1. wurtzite AlN (space group P63mc), Ca on Al's site next to S on N's site, charge +1, spin 1/2, about Cs symmetry, nucleus: Al with 4 N at 1.87 to 1.90 Å, 4.51 Å from the atom with the most spin, mean of 2 alike: HSE06 (remark: the isotropic part lacks core polarization) isotropic hyperfine parameter a for ²⁷Al 1.85 MHz, ²⁷Al dipolar hyperfine coupling b (A∥ = a_iso + 2b) 1.71 MHz